crystal, space group, case, functional, result
Al3 Pd1 Si2 Y3, "P-62m, No. 189", -, r²SCAN, V/N 19.4 Å³/atom
In6 Y9 Zr1, "P1, No. 1", dopants on mutually distant sites, HSE, density of states within about 0.4 eV of the Fermi energy 0.656 states/eV per atom